Calculated properties

Calculations on wurtzite AlN with Be on 4.17% of the cation sites and Ge on 4.17% of the cation sites (stress-free, one quasi-random Al44Be2Ge2N48 cell) with HSE06 (remark: the same calculation in r2SCAN+rVV10 missed its lab check) yield an electromechanical coupling kt² of 6.4 %. With r²SCAN-D4//ωB97X-D3(BJ), we obtain for the gas-phase dissociative electron attachment e⁻ + Mo(CO)4(NMe3) → Mo(CO)3(NMe3)⁻ + CO (remark: not checked against measurements) a thermochemical threshold energy at 0 K of 0.88 eV. With HSE06 ΔSCF on r²SCAN+rVV10 geometries, we obtain for a surface Mg atom (bonded to 5 O; 2.2 Å below the adsorbate-free surface's top heavy atom) beside intact adsorbed Si2Cl6 on bare MgO(100) (coverage 0.71 per nm²) (remark: its lab check passed, but had no case like this; a bond of the surface opens) a core-level Mg 2p3/2 binding-energy shift (relative to the substrate's own line) of 0.48 eV. With optB88-vdW//r²SCAN+rVV10, we obtain for the reaction Hf(MeCp)2Me(OMe) → C14H19HfO* + H* (by C-H scission; Hf(MeCp)2Me(OMe) = methoxo(methyl)bis(methylcyclopentadienyl)hafnium) at a full inhibitor layer of acetic acid (bound by AcOH → C2H3O2* + ½ H2; 7.6 per nm²), less one molecule per cell, on bare Ru(0001) (1.57 nm² cell) (remark: not checked against measurements; a product has no bond to the surface, and might desorb) a reaction energy (from the separated reactants to the adsorbed products) of 0.41 eV. With optB88-vdW//rev-vdW-DF2, we obtain for the decomposition of adsorbed SiCl2N(C(CH3)(NCH3))(CH3) to adsorbed N,N'-dimethylacetamidinate and adsorbed SiCl2 over the Co/Si-terminated (100) surface of CoSi (Me-amd: N,N'-dimethylacetamidinate) (remark: not checked against measurements) a reaction energy (each species adsorbed separately) of 0.29 eV. Calculations on the reaction O-[C3H9Si]* + Zr(NMe2)4 → O-Zr(NMe2)3* + [C3H9Si]NMe2 (Zr(NMe2)4 = tetrakis(dimethylamido)zirconium) at a full inhibitor layer of (dimethylamino)trimethylsilane (bound by SiMe3(NMe2) + H* → SiC3H9* + C2H7N; 3.0 per nm²), less one molecule per cell, on m-ZrO2(-111) hydroxylated with 4.5 bridging OH nm⁻² (A = 1.33 nm², P = 10 Pa) with transition-state theory on ωB97M-V//r²SCAN+rVV10 (remark: not checked against measurements; from a constrained structure, not a true saddle; the top may be a constrained point on the way into the layer; with estimated vibrations) yield a log10 of the net rate per site in s⁻¹, ignoring competing reactions (150 °C) of -9.4, a log10 of the net rate per site in s⁻¹, ignoring competing reactions (250 °C) of -8.8 and a log10 of the net rate per site in s⁻¹, ignoring competing reactions (350 °C) of -8.4. With ωB97X-D3(BJ), we obtain for the transition state of the gas-phase abstraction Ir(EtCp)(cod) + CH3 → Ir(cyclo[CH2CH2CHCHCH2CHCHCH])(EtCp) + CH4 (doublet path; cod: 1,5-cyclooctadiene) a C-H distance (breaking bond) of 1.28 Å, a C-H Mayer bond order (breaking bond) of 0.54, a C-H distance (forming bond) of 1.44 Å and a C-H Mayer bond order (forming bond) of 0.49. With rev-vdW-DF2//r²SCAN+rVV10, we obtain for CoCp(CO)2 adsorbed on Si0.5Ge0.5(100)-(2×1), with one H on each dimer atom (molecularly adsorbed at 0.82 per nm²) (remark: not checked against measurements; one random arrangement of the alloy) an adsorption energy (negative if bound) of -0.39 eV. Calculations on polar orthorhombic ZrO2 with Si substituting for 6.25% of the cations (polar-phase (111) in-plane lattice, ε_∥ = -2%, this phase in its lowest-energy epitaxial orientation, single quasirandom Zr30Si2O64 supercell) with r2SCAN (remark: not checked against measurements; the polar phase is strongly distorted; the best-oriented polar phase is strongly distorted) yield an energy relative to the polar Pca21 film of 0.0 meV per formula unit. With scalar-relativistic Hartree-Fock, we obtain for the Ar–Re pair (neutral atoms, isolated) (classical trajectories on the repulsive branch of the lowest potential curve found, at the stated c.m. energy) (remark: not checked against measurements) a momentum-transfer cross section (at 100 eV) of 4.41 Å², a momentum-transfer cross section (at 300 eV) of 2.67 Å², a momentum-transfer cross section (at 1000 eV) of 1.43 Å² and a momentum-transfer cross section (at 3000 eV) of 0.734 Å². With scalar-relativistic r²SCAN, we obtain for the F–Co pair (neutral atoms, isolated) (lowest-energy spin-unrestricted solution found) a net number of unpaired spins (1.5 Å apart) of 2. With ωB97M-V/SMD//B3LYP-D4, we obtain for the aqueous oxidation of the Ge-H bond of Ge(GeH3)2F-H (a cluster model of germanium) by H2O2 (3 further explicit waters, etchant at 1 mol/L, an alternative to the lowest path found, one-step oxidation) (remark: this method missed its lab check; probably too high, as this functional overestimates saddles with a long O-O bond; ωB97M-V's barriers for Ge and SiGe are far above those from measured etch rates) a Gibbs energy barrier at 25 °C (largest rise from the reactants or any minimum reached first) of 163.7 kJ/mol.